{"compound": "VZrTaO6", "space_group": "P42nm", "system": "on the lattice of VRuTaO6", "method": "PBEsol", "net magnetization [μB per atom]": 0.22}
{"compound": "Pt4NiAu", "space_group": "P4/mmm", "method": "r²SCAN", "net magnetization [μB per atom]": 0.35}
{"compound": "CrCu8", "space_group": "I4/mmm", "method": "PBEsol", "net magnetization [μB per atom]": 0.44}
{"compound": "EuScZn4", "space_group": "Pmmm", "method": "HSE06", "net magnetization [μB per atom]": 1.21}